CoPt2Ni2 (space group I4mm) by PBEsol+DMFT -> largest paramagnetic-state d-shell local moment at long times 1.480 μB, largest instantaneous d-electron local moment 1.842 μB
LiFeAl2O6 (space group C2/m) by PBEsol+DMFT (remark: not the ground state) -> largest paramagnetic-state d-shell local moment at long times 2.923 μB, largest instantaneous d-electron local moment 3.175 μB
VMg$_{6}$CaO$_{8}$ (space group #123), neutral vacancy on the O sublattice (next to 5 Mg and 1 V), cell size N$_{atoms}$ = 32 by PBEsol+DMFT -> largest paramagnetic-state d-shell local moment at long times 2.960 μB, largest instantaneous d-electron local moment 3.059 μB
Co$_{7}$Zr$_{4}$Ge$_{6}$ (space group #229) by PBEsol+DMFT -> largest paramagnetic-state d-shell local moment at long times 0.180 μB, largest instantaneous d-electron local moment 1.432 μB
Ti$_{2}$CaO$_{4}$ (space group #63), P atom occupying a Ti lattice site, dopant: P, 25% by PBEsol+DMFT -> largest paramagnetic-state d-shell local moment at long times 0.228 μB, largest instantaneous d-electron local moment 1.318 μB
PdZr$_{6}$Te$_{2}$ (space group #157), neutral vacancy on the Zr sublattice (12-fold site), cell size N$_{atoms}$ = 27 by PBEsol+DMFT -> largest paramagnetic-state d-shell local moment at long times 0.014 μB, largest instantaneous d-electron local moment 0.889 μB
TiVFeCo (space group F-43m) by PBEsol+DMFT -> largest paramagnetic-state d-shell local moment at long times 0.715 μB, largest instantaneous d-electron local moment 1.964 μB, quasiparticle mass enhancement 1.975
VTe$_{4}$, Mn atom occupying a vanadium lattice site in a sheet, site fraction 1/4 by PBEsol+DMFT -> largest paramagnetic-state d-shell local moment at long times 4.555 μB, largest instantaneous d-electron local moment 4.615 μB
Cr$_{4}$SbSe$_{8}$ (space group #166), neutral vacancy on the Se sublattice (3-fold site), cell size N$_{atoms}$ = 26 by PBEsol+DMFT -> largest paramagnetic-state d-shell local moment at long times 3.466 μB, largest instantaneous d-electron local moment 3.664 μB
NiPdLaSb$_{2}$ (space group #129) by PBEsol+DMFT -> largest paramagnetic-state d-shell local moment at long times 0.041 μB, largest instantaneous d-electron local moment 0.949 μB, quasiparticle mass enhancement 1.077
Ti$_{2}$NaO$_{4}$ (space group #227) by PBEsol+DMFT -> largest paramagnetic-state d-shell local moment at long times 0.205 μB, largest instantaneous d-electron local moment 1.248 μB
antiperovskite CuCo$_{3}$N, B atom occupying a N lattice site, site fraction 1/8 by PBEsol+DMFT -> largest paramagnetic-state d-shell local moment at long times 0.933 μB, largest instantaneous d-electron local moment 1.617 μB